| crystal | space group | case | theory | minimum optical phonon frequency ω<sub>min</sub> at the Γ point (imaginary modes negative) [cm⁻¹] |
|---|---|---|---|---|
| ZrHfCa<sub>2</sub>SbP<sub>3</sub> | No. 6 | (001) biaxial strain, ε<sub>∥</sub> = +1%, ε<sub>⊥</sub> = 0 | r²SCAN | 73.73 |